Calculations on the D024 ZrPd3 (10-11) surface (9.7 Å thick layer) with WC yield a density of states within about 0.2 eV of the Fermi level of 0.463 states/eV per atom.
With DFT (PBEsol), we obtain for the CrRh2 (010) surface in Cmcm (6.8 Å thick layer) a density of states within about 0.2 eV of the Fermi level of 1.624 states/eV per atom.